Calculated properties

r²SCAN predicts that In2CrF4 in I4/mmm has a crystal density of 4.847 g/cm³, an average distance from each atom to its closest neighbor of 2.235 Å, an a-axis length of 4.041 Å, a c-axis length of 15.01 Å and a mean distance d$_{avg}$ of the 6 nearest atoms from the Cr site of 1.995 Å. GGA-PBEsol gives Lu2Pb2O7 in Fd-3m a crystal density of 10.07 g/cm³, an average distance from each atom to its closest neighbor of 2.187 Å, an a-axis length of 10.50 Å and a mean distance d$_{avg}$ of the 6 nearest atoms from the Pb site of 2.154 Å. Experimentally, Mg2SnO4 (Fd-3m) has a density of 4.74 g/cm³. GGA-PBEsol gives Mg2SnO4 in P-3m1 a crystal density of 4.551 g/cm³, an average distance from each atom to its closest neighbor of 1.981 Å, an a-axis length of 6.087 Å, a c-axis length of 5.260 Å and a mean distance d$_{avg}$ of the 4 nearest atoms from the Sn site of 1.965 Å. GGA-PBEsol predicts that CrH2 in Fm-3m (remark: not the ground state) has a crystal density of 5.423 g/cm³, an average distance from each atom to its closest neighbor of 1.751 Å, an a-axis length of 4.044 Å and a mean distance d$_{avg}$ of the 8 nearest atoms from the Cr site of 1.751 Å. GGA-PBEsol gives La2ScBiO6 in Fm-3m a crystal density of 6.905 g/cm³, an average distance from each atom to its closest neighbor of 2.227 Å, an a-axis length of 8.452 Å and a mean distance d$_{avg}$ of the 6 nearest atoms from the Bi site of 2.215 Å. GGA-PBEsol gives FeMoPBi in No. 156 a crystal density of 10.05 g/cm³, an average distance from each atom to its closest neighbor of 2.418 Å, an a-axis length of 3.305 Å, a c-axis length of 6.846 Å and a mean distance d$_{avg}$ of the 6 nearest atoms from the Bi site of 2.816 Å. GGA-PBE predicts that TiNbGe$_{2}$ in No. 25 has a crystal density of 7.105 g/cm³, an average distance from each atom to its closest neighbor of 2.744 Å, an a-axis length of 3.004 Å, a b lattice parameter of 4.265 Å, a c-axis length of 5.218 Å and a mean distance d$_{avg}$ of the 12 nearest atoms from the Nb site of 2.886 Å. GGA-PBE predicts that Hg4ZnS2Te3 in R3m has a crystal density of 6.970 g/cm³, an average distance from each atom to its closest neighbor of 2.671 Å, an a-axis length of 4.454 Å, a c-axis length of 54.69 Å and a mean distance d$_{avg}$ of the 4 nearest atoms from the Hg site of 2.744 Å. GGA-PBEsol gives TiSiO$_{4}$ (titanium orthosilicate) in No. 216 a crystal density of 1.880 g/cm³, an average distance from each atom to its closest neighbor of 1.655 Å, an a-axis length of 7.908 Å and a mean distance d$_{avg}$ of the 4 nearest atoms from the Ti site of 1.797 Å. In the lab, SiO2 (P6222) shows a density of 2.52 g/cm³ (high-temperature quartz, high-temperature form) and a = 5.01, c = 5.47 Å (β-quartz). GGA-PBE predicts that high quartz (silicon dioxide) has a crystal density of 2.339 g/cm³, an average distance from each atom to its closest neighbor of 1.632 Å, an a-axis length of 5.131 Å, a c-axis length of 5.613 Å and a shortest interatomic distance involving Si of 1.632 Å. GGA-PBE gives WO$_{2}$Te in No. 123 a crystal density of 7.117 g/cm³, an average distance from each atom to its closest neighbor of 2.119 Å, an a-axis length of 3.805 Å, a c-axis length of 5.534 Å and a mean distance d$_{avg}$ of the 2 nearest atoms from the Te site of 2.767 Å. GGA-PBE predicts that Ta$_{2}$CO in No. 187 has a crystal density of 14.18 g/cm³, an average distance from each atom to its closest neighbor of 2.251 Å, an a-axis length of 2.983 Å, a c-axis length of 5.925 Å and a mean distance d$_{avg}$ of the 6 nearest atoms from the Ta site of 2.272 Å. GGA-PBEsol predicts that Zr3Zn in Pmm2 has a crystal density of 6.960 g/cm³, an average distance from each atom to its closest neighbor of 2.985 Å, an a-axis length of 3.059 Å, a b lattice parameter of 5.006 Å, a c-axis length of 5.281 Å and a mean distance d$_{avg}$ of the 12 nearest atoms from the Zr site of 3.062 Å. Experimentally, Na2Te (Fm-3m) has a density of 2.9 g/cm³ and a = 7.329 Å (antifluorite). GGA-PBE gives Na2Te in Fm-3m a crystal density of 2.934 g/cm³, an average distance from each atom to its closest neighbor of 3.172 Å, an a-axis length of 7.325 Å and a shortest interatomic distance involving Na of 3.172 Å. In experiments on DyNiSb (F-43m), a = 6.298 Å (MgAgAs type (half-Heusler)). GGA-PBEsol gives half-Heusler DyNiSb a crystal density of 9.260 g/cm³, an average distance from each atom to its closest neighbor of 2.713 Å, an a-axis length of 6.266 Å and a mean distance d$_{avg}$ of the 4 nearest atoms from the Dy site of 2.713 Å. GGA-PBE predicts that VRe$_{3}$P$_{4}$ in No. 25 has a crystal density of 10.90 g/cm³, an average distance from each atom to its closest neighbor of 2.400 Å, an a-axis length of 3.236 Å, a b lattice parameter of 6.150 Å, a c-axis length of 5.614 Å and a mean distance d$_{avg}$ of the 6 nearest atoms from the Re site of 2.434 Å. Experiment gives MnS2 (hauerite, Pa-3) a density of 3.5 g/cm³ (specific gravity of natural mineral). GGA-PBEsol gives MnS2 in Pa-3 a crystal density of 4.924 g/cm³, an average distance from each atom to its closest neighbor of 2.259 Å, an a-axis length of 5.435 Å and a mean distance d$_{avg}$ of the 4 nearest atoms from the S site of 2.261 Å. GGA-PBEsol predicts that ZnInGe in F-43m has a crystal density of 6.406 g/cm³, an average distance from each atom to its closest neighbor of 2.771 Å, an a-axis length of 6.400 Å and a mean distance d$_{avg}$ of the 4 nearest atoms from the Zn site of 2.771 Å. r²SCAN gives BaSrTi$_{2}$O$_{6}$ (BST50) in No. 225 (+1% uniaxial strain along [110]) a crystal density of 5.552 g/cm³, an average distance from each atom to its closest neighbor of 2.143 Å, a d$_{min}$(O–first shell) of 1.973 Å, a longest O–X distance (X = first-shell neighbor) of 1.987 Å and an average transverse strain of -0.223 %. r²SCAN gives Ru$_{3}$Co$_{2}$NiAl$_{6}$ in No. 65 a crystal density of 7.142 g/cm³, an average distance from each atom to its closest neighbor of 2.513 Å, an a-axis length of 4.148 Å, a b lattice parameter of 12.45 Å, a c-axis length of 5.778 Å and a mean distance d$_{avg}$ of the 14 nearest atoms from the Co site of 2.686 Å. PBE+D3(BJ) predicts that InSbTe3 in Cm has a crystal density of 6.668 g/cm³ and an average distance from each atom to its closest neighbor of 2.974 Å. GGA-PBEsol gives Li2Ta2O3Te3 in R3 a crystal density of 7.279 g/cm³, an average distance from each atom to its closest neighbor of 2.257 Å, an a-axis length of 5.983 Å, a c-axis length of 17.80 Å and a mean distance d$_{avg}$ of the 3 nearest atoms from the Ta site of 1.990 Å. As measured, CoSi2 (Fm-3m) has a density of 4.95 g/cm³ (cubic) and a = 5.367 Å (CaF2 type (C1), X-ray diffraction). GGA-PBE gives fluorite-type cobalt disilicide a crystal density of 4.969 g/cm³, an average distance from each atom to its closest neighbor of 2.320 Å, an a-axis length of 5.358 Å and a mean distance d$_{avg}$ of the 8 nearest atoms from the Co site of 2.320 Å. GGA-PBEsol predicts that Hf$_{4}$VTa$_{5}$Si$_{6}$ in No. 143 has a crystal density of 11.68 g/cm³, an average distance from each atom to its closest neighbor of 2.609 Å, an a-axis length of 7.606 Å, a c-axis length of 5.216 Å and a mean distance d$_{avg}$ of the 8 nearest atoms from the V site of 2.619 Å. Measurements on KBiO3 (Pm-3m) find a = 4.229 Å (cubic perovskite, high-pressure synthesised). GGA-PBE gives cubic perovskite potassium bismuthate a crystal density of 6.274 g/cm³, an average distance from each atom to its closest neighbor of 2.317 Å, an a-axis length of 4.279 Å and a mean distance d$_{avg}$ of the 6 nearest atoms from the Bi site of 2.140 Å. GGA-PBEsol gives HfZr2SiO8 in P2/m a crystal density of 6.264 g/cm³, an average distance from each atom to its closest neighbor of 1.953 Å, an a-axis length of 4.667 Å, a b lattice parameter of 3.127 Å, a c-axis length of 9.395 Å and an angle β between the conventional lattice vectors a and c of 91.50 °. As measured, HfN (cubic, Fm-3m) has a density of 13.8 g/cm³ (298 K). GGA-PBE gives HfN in P63/mmc a crystal density of 13.68 g/cm³, an average distance from each atom to its closest neighbor of 2.271 Å, an a-axis length of 3.150 Å, a c-axis length of 5.437 Å and a mean distance d$_{avg}$ of the 6 nearest atoms from the Hf site of 2.271 Å. GGA-PBE predicts that RuSi$_{2}$ in No. 225 has a crystal density of 5.704 g/cm³, an average distance from each atom to its closest neighbor of 2.459 Å, an a-axis length of 5.678 Å and a mean distance d$_{avg}$ of the 8 nearest atoms from the Ru site of 2.459 Å. r²SCAN gives inverse spinel Cd2SnO4 in Imma a crystal density of 6.839 g/cm³, an average distance from each atom to its closest neighbor of 2.119 Å, an a-axis length of 6.430 Å, a b lattice parameter of 6.477 Å, a c-axis length of 9.504 Å and an average distance from the Cd site to its first coordination shell of 2.269 Å. rVV10 predicts that NbSnS$_{4}$ in No. 187 has a crystal density of 4.375 g/cm³, an average distance from each atom to its closest neighbor of 2.579 Å, an a-axis length of 3.514 Å, a c-axis length of 12.06 Å and a mean distance d$_{avg}$ of the 6 nearest atoms from the Sn site of 2.617 Å. r²SCAN gives Cs3CuS in P63/mmc a crystal density of 3.062 g/cm³, an average distance from each atom to its closest neighbor of 3.468 Å, an a-axis length of 8.494 Å, a c-axis length of 8.583 Å and a mean distance d$_{avg}$ of the 6 nearest atoms from the Cu site of 4.247 Å. r²SCAN predicts that CsRbAgAsCl$_{6}$ in No. 216 has a crystal density of 3.656 g/cm³, an average distance from each atom to its closest neighbor of 2.754 Å, an a-axis length of 10.37 Å and a mean distance d$_{avg}$ of the 6 nearest atoms from the As site of 2.504 Å.